[DFT-PBEsol] wurtzite AlN [P63mc], C on N's site, neutral, 1 unpaired electron (remark: from a small supercell, whose images affect the defect strongly): shortest C–Al interatomic distance = 1.92 Å, 2nd to 3rd shortest C–Al interatomic distance = 1.93 Å, d(C–Al) for the 4th nearest Al atom = 2.01 Å